Computed values

Crystal	Symmetry	Method	Remark	Effective mass of electrons [m0]
MgHgS2	Cm	optB88-vdW	-	0.14
Sr4GeSe5	I4	PBEsol	doubtful	0.42
K2AsOF5	I4mm	HSE06	-	0.73
BaCaF4	Cmcm	r2SCAN	-	0.67